Computed values

HSE gives Mn$_5$CoNi (space group R3m) a theoretical band gap of 0.00 eV.